Computed values

compound & space group & theory & result \\
\hline
BrCs$_2$I$_5$Sn & I4mm & r²SCAN+rVV10 & ab-plane hole mass 0.70 m₀; hole mass parallel to the c-axis 17 m₀ \\
C14H12N2O6 & P21/c & r²SCAN+rVV10 & hole effective mass at 6 degrees from the crystallographic a direction 2.2 m₀; effective mass of holes at 6° to the ab-plane normal 23 m₀; hole effective mass along b 24 m₀ \\
In4B6O15 & R3 & DFT (r2SCAN) & ab-plane hole mass 5.2 m₀; hole mass parallel to the c-axis 2.6 m₀ \\
BrFeO$_7$Te$_3$ & P2$_1$/c & r²SCAN+U & hole mass parallel to the c-axis 1.0 m₀; hole effective mass along b 2.7 m₀; m$_h$* normal to the bc plane 37 m₀ \\
Er$_2$N$_7$P$_3$ & P$\bar{4}$2$_1$m & DFT (r2SCAN) & ab-plane hole mass 1.9 m₀; hole mass parallel to the c-axis 1.3 m₀ \\
Cl$_2$CrI$_2$Rb$_2$ & Cmce & r²SCAN+U+rVV10 & hole effective mass along b 1.2 m₀; hole mass parallel to the c-axis 1.2 m₀; a-axis hole effective mass 5.8 m₀ \\
AgAlBr$_3$Cl & P1 & r²SCAN+rVV10 & hole mass 14° off [1$\bar{1}$0] 3.0 m₀; hole mass 15° off [110] 3.8 m₀; effective mass of holes at 15° to the ab-plane normal 9.7 m₀ \\
BeGeO$_4$Sr & I$\bar{4}$ & DFT (r2SCAN) & ab-plane hole mass 4.7 m₀; hole mass parallel to the c-axis 4.5 m₀ \\